W2C in P-31m, no. 162, N interstitial defect, N on the C site with the host atom pushed off it, p(NH3) = p(H2) = 1 bar, assuming no compound formation
functional: PBEsol on rescaled r²SCAN geometries
remark: not checked against measurements; the lowest interstitial has a host atom off its site, which may take a high barrier to reach; in the undisturbed crystal it would dissolve less, bind to vacancies more strongly and perhaps move faster
common logarithm of the equilibrium N-to-host atom ratio in solid solution at 100 °C: -19.3
common logarithm of the equilibrium N-to-host atom ratio in solid solution at 400 °C: -10.1
common logarithm of the equilibrium N-to-host atom ratio in solid solution at 800 °C: -5.6

HfB2 in P6/mmm, no. 191, N interstitial defect, 1 bar N2 atmosphere, in the absence of compound formation
functional: r²SCAN+rVV10 on rescaled r²SCAN geometries
remark: not checked against measurements
common logarithm of the equilibrium N-to-host atom ratio in solid solution at 100 °C: -53.3
common logarithm of the equilibrium N-to-host atom ratio in solid solution at 400 °C: -31.5
common logarithm of the equilibrium N-to-host atom ratio in solid solution at 800 °C: -21.3

WC in P-6m2, no. 187, N interstitial defect, N on the C site with the host atom pushed off it, p(NH3) = p(H2) = 1 bar, assuming no compound formation
functional: RPBE on rescaled r²SCAN geometries
remark: not checked against measurements
common logarithm of the equilibrium N-to-host atom ratio in solid solution at 100 °C: -62.6
common logarithm of the equilibrium N-to-host atom ratio in solid solution at 400 °C: -34.3
common logarithm of the equilibrium N-to-host atom ratio in solid solution at 800 °C: -21.1